Simulation summary

When Mn3GeS7 (space group P1) is calculated with r²SCAN+rVV10, the electrons per atom (filled shells, Mn 3d) is 5.3, the band centre from the valence band top (filled shells, Mn 3d) is -3.32 eV, the electrons per atom (filled shells, Ge 4s) is 1.2, the band centre from the valence band top (filled shells, Ge 4s) is -10.12 eV, the electrons per atom (filled shells, Ge 4p) is 2.2 and the electrons per atom (filled shells, S 3p) is 4.6.
We ran r²SCAN+rVV10 on GeN2I2 (space group C2/m) and found that its electrons per atom (filled shells, Ge 4s) is 2.0, its band centre from the valence band top (filled shells, Ge 4s) is -6.43 eV, its electrons per atom (filled shells, Ge 4p) is 1.6, its band centre from the valence band top (filled shells, Ge 4p) is -2.96 eV, its electrons per atom (filled shells, N 2p) is 3.0 and its band centre from the valence band top (filled shells, N 2p) is -6.01 eV.